Calculated properties

triclinic Hg6S2Te3Se (No. 1)
functional: r²SCAN+D3(BJ)-ATM
energy of mixing from Hg3SSe2 and Hg3STe2 in the Cc structure: 2.901 meV/atom